| formula | symmetry | case | theory | remark | electron effective mass [electron masses] |
|---|---|---|---|---|---|
| Hg₂FI | No. 107 | - | PBEsol | - | 0.69 |
| Sr2SnGeF8 | P4mm | - | vdW-DF-C09 | - | 0.73 |
| TiWO5 | I4mm | - | PBEsol | doubtful | 0.36 |
| Ge₅SiN₈ | No. 166 | +3% (0001) biaxial strain | r²SCAN | - | 0.20 |